Formula & Symmetry & System & Theory & Remark & Result \\
\hline
RhIr$_{3}$O$_{8}$ & Cmmm & - & MACE-MPA-0 (machine-learned potential) & - & shear modulus (VRH average) 76.96 GPa; E$_{VRH}$ 208.6 GPa; polycrystalline Poisson's ratio ν (Hill average) 0.355; aggregate compressional wave velocity V$_{P}$ 5.826 km s⁻¹; polycrystalline transverse sound velocity 2.760 km s⁻¹; Debye temperature Θ$_{D}$ from the average sound velocity 414.9 K \\
LuTaO$_{4}$ & Cmmm & - & MACE-MPA-0 (machine-learned potential) & without LO-TO splitting & highest optical phonon frequency at Γ 787 cm⁻¹ \\
GaAl$_{6}$N$_{7}$ & R3m & at 20 GPa & PBEsol & - & harmonic mean of the directional hole effective masses 0.742 m_0 \\
Zr$_{2}$TiNiSi$_{4}$ & Pm & -3% [010] uniaxial strain & PBE & - & largest Zr–ligand distance in the first coordination shell 3.514 angstrom; mean lateral strain ε$_{lat}$ 1.072 % \\